Within r2SCAN+rVV10, Ta2RuNiSi2 (space group R3m, rhombohedral) is found to have a volume per atom of 16 A^3/atom.